First-principles data

LDA run on hexagonal nickel selenide (P63/mmc, No. 194), under 2.5 GPa finished: density of states within about 0.2 eV of the Fermi level = 0.593 states/eV per atom, mean Fermi velocity = 4.393 10⁵ m/s
PBE run on Mg3CuCl8, sheet, -0.8% biaxial strain in its plane finished: density of states within about 0.2 eV of the Fermi level = 0.383 states/eV per atom, spin polarisation near the Fermi level = -98.70 %, largest spin moment on one atom = 0.527 μB, energy relative to the unstrained cell = 0.940 meV/atom, mean in-plane stress, positive in tension = -0.399 N/m
PBEsol run on tetragonal PbTi2NbO6 (P4/mmm, No. 123) finished: density of states within about 0.2 eV of the Fermi level = 0.868 states/eV per atom, largest spin moment on one atom = 0.001 μB
PBE run on rhombohedral CaLaSn2O6 (R32, No. 155) finished: density of states within about 0.2 eV of the Fermi level = 0.116 states/eV per atom
GFN1-xTB (tight binding) run on anti-CdI2-type dititanium oxide, under 4 GPa finished: density of states within about 0.2 eV of the Fermi level = 1.935 states/eV per atom, mean Fermi velocity = 0.823 10⁵ m/s
WC run on tetragonal RuNiCuAl (P4mm, No. 99) finished: density of states within about 0.2 eV of the Fermi level = 0.990 states/eV per atom, mean Fermi velocity = 2.594 10⁵ m/s
rev-vdW-DF2 run on monoclinic MnMoAs2Cl2 (Cm, No. 8), biaxially strained by +0.8% in the (001) plane finished: density of states within about 0.2 eV of the Fermi level = 0.524 states/eV per atom, spin polarisation near the Fermi level = -8.40 %, largest spin moment on one atom = 2.463 μB, energy relative to the unstrained cell = 0.898 meV/atom, mean in-plane stress, positive in tension = 0.718 GPa
LDA run on fluorite-type germanium dioxide (remark: doubtful) finished: density of states within about 0.2 eV of the Fermi level = 0.018 states/eV per atom